First-principles data

PET-MAD-S 1.6 (machine-learned potential) gives HfSnC₂ (space group P-4m2, tetragonal) an elastic constant C44 of 63.07 GPa, a Poisson's ratio (Hill average) of 0.332, a longitudinal speed of sound in a polycrystal of 5.098 km/s, a transverse speed of sound in a polycrystal of 2.557 km/s and an elastic Debye temperature of 338.8 K.

Experimentally, MgAg (Pm-3m) has a bulk modulus of 67.6 GPa (beta', single crystal, 150 K, from single-crystal elastic constants). PBE gives β′-MgAg a bulk modulus of 64 GPa.